1. Ir(MeCp)(chd) adsorbed on Ir(211) precovered with 1.6 (MeCp) per nm², 1.82 nm² cell, chd: 1,3-cyclohexadiene: rev-vdW-DF2 (remark: this method missed its lab check on clean surfaces; an adsorbate's ring lies on the surface, and has nearly left its metal; an adsorbed state may be short-lived) change in adsorption energy relative to the clean surface (positive = weaker binding) 1.76 eV
2. COOH adsorbed on a (110) molybdenum surface already carrying 2.3 ethylcyclopentadienyl ligands per square nanometer, 1.75 nm² cell: r²SCAN+rVV10//rev-vdW-DF2 (remark: the same calculation in rev-vdW-DF2 missed its lab check on clean surfaces; the clean surface's cell may differ in width) change in adsorption energy relative to the clean surface (positive = weaker binding) 0.27 eV
3. (CH3)3CNH2 on (0001)-oriented ruthenium with a preadsorbed MeCp density of 1.9 × 10¹⁴ cm⁻², 1.59 nm² cell: r²SCAN+rVV10//rev-vdW-DF2 (remark: the same calculation in rev-vdW-DF2 missed its lab check on clean surfaces; the clean surface's cell may differ in width) change in adsorption energy relative to the clean surface (positive = weaker binding) 0.38 eV